Computed values

In<sub>4</sub>NP<sub>3</sub> in Cm was studied in DFT-r2SCAN, where its nearest-neighbor distance averaged over In atoms equals 2.298 Å.